Computed values

Q: What does r2SCAN-D4/SMD//B3LYP-D4 with no outer waters give for the aqueous conversion of [Cd(C3H2O4)(OH)(H2O)3]⁻ (distorted trigonal bipyramidal, singlet, ligand bound by 1 carboxyl O) to [Cd(C3H2O4)(OH)(H2O)]⁻ (tetrahedral, singlet, ligand bound by 2 carboxyl O) (balanced by liquid water; ligand, in any protonation state: malonate) (remark: not checked against measurements)?
A: The standard free energy change ΔG° at 25 °C is -7.7 kJ/mol.

Task: estimate the ωB97M-V/SMD//B3LYP-D4 with 12 explicit outer waters and a learned potential's vibrations result for the aqueous conversion of [Pb(C3H4N2)2(H2O)2]²⁺ (seesaw, singlet, ligand bound by 2 ring N, protonated at ring N ×2) to [Pb(C3H4N2)2(H2O)3]²⁺ (square pyramidal, singlet, ligand bound by 2 ring N, protonated at ring N ×2) (balanced by liquid water; ligand, in any protonation state: imidazole) (remark: not checked against measurements; unsure by about 10 kJ/mol).
Answer: standard free energy change ΔG° at 25 °C 0.0 kJ/mol

Task: estimate the LC-ωPBE-D3(BJ)/SMD//B3LYP-D4 with no outer waters result for the aqueous conversion of [Bi(C2H6NO)(C2H8NO)(H2O)4]³⁺ (distorted pentagonal bipyramidal, singlet, ligand bound by 1 alcohol O, 1 alcohol OH and 1 amine N, protonated at amine N and coordinated alcohol O) to [Bi(C2H7NO)2(H2O)5]³⁺ (pentagonal bipyramidal, singlet, ligand bound by 1 alcohol O and 1 amine N, protonated at alcohol O and amine N) (balanced by liquid water; ligand, in any protonation state: ethanolamine) (remark: not checked against measurements).
Answer: standard free energy change ΔG° at 25 °C 33.1 kJ/mol

Task: estimate the LC-ωPBE-D3(BJ)/SMD//B3LYP-D4 with no outer waters result for the aqueous conversion of [Co(C3H4N2)(OH)(H2O)4]²⁺ (octahedral, singlet, ligand bound by 1 ring N, protonated at ring N) to [Co(C3H3N2)(H2O)5]²⁺ (octahedral, quintet, ligand bound by 1 ring N) (balanced by liquid water; ligand, in any protonation state: imidazole) (remark: not checked against measurements).
Answer: standard free energy change ΔG° at 25 °C -19.3 kJ/mol

Q: What does LC-ωPBE-D3(BJ)/SMD//B3LYP-D4 with no outer waters give for the aqueous conversion of [Pd(C2H6NO)(H2O)2]⁺ (square planar, singlet, ligand bound by 1 alcohol O and 1 amine N) to [Pd(C2H7NO)(OH)(H2O)]⁺ (square planar, singlet, ligand bound by 1 alcohol OH and 1 amine N, protonated at coordinated alcohol O) (balanced by liquid water; ligand, in any protonation state: ethanolamine) (remark: not checked against measurements)?
A: The standard free energy change ΔG° at 25 °C is 4.8 kJ/mol.

Task: estimate the r2SCAN-D4/SMD//B3LYP-D4 with no outer waters result for the aqueous conversion of [TeO(C2O4)(OH)4]²⁻ (octahedral, singlet, ligand bound by 1 carboxyl O) to [TeO2(C2O4)(OH)2]²⁻ (octahedral, singlet, ligand bound by 2 carboxyl O) (balanced by liquid water; ligand, in any protonation state: oxalate) (remark: not checked against measurements).
Answer: standard free energy change ΔG° at 25 °C 4.4 kJ/mol

Task: estimate the LC-ωPBE-D3(BJ)/SMD//B3LYP-D4 with no outer waters result for the aqueous conversion of [Co(NO3)2(H2O)4]⁺ (octahedral, singlet, ligand bound by 2 O) to [Co(NO3)2(H2O)3]⁺ (octahedral, singlet, ligand bound by 3 O) (balanced by liquid water; ligand, in any protonation state: nitrate) (remark: not checked against measurements).
Answer: standard free energy change ΔG° at 25 °C 7.4 kJ/mol

Task: estimate the ωB97M-V/SMD//B3LYP-D4 with 12 explicit outer waters and a learned potential's vibrations result for the aqueous conversion of [MoO2(C2HO4)(C2H2O4)(C2O4)]⁻ (octahedral, singlet, ligand bound by 4 carboxyl O, protonated at carboxyl O ×3) to [MoO2(C2HO4)3]⁻ (octahedral, singlet, ligand bound by 4 carboxyl O, protonated at carboxyl O ×3) (balanced by liquid water; ligand, in any protonation state: oxalate) (remark: not checked against measurements; unsure by about 10 kJ/mol).
Answer: standard free energy change ΔG° at 25 °C 11.0 kJ/mol